DFT results

We ran MVS on CuAuAl2S4 in I-4 (at 2 GPa) and found that its m_h* (harmonic average over directions) is 1.198 m_0.

When Ag3BrI2 in #44 is calculated with DFT-r2SCAN, the m_h* (harmonic average over directions) is 0.548 m_0, the shear modulus (VRH average) is 4.16 GPa, the Hill-averaged Young's modulus is 11.93 GPa, the VRH Poisson's ratio is 0.434 and the longitudinal sound velocity v_l (polycrystalline) is 2.566 km s⁻¹.